{"formula": "Fe5Co7Pt2", "sg": "C2/m", "xc": "r2SCAN", "lattice constant a [Å]": 12.23, "lattice constant b [Å]": 4.071, "lattice constant c [Å]": 8.663}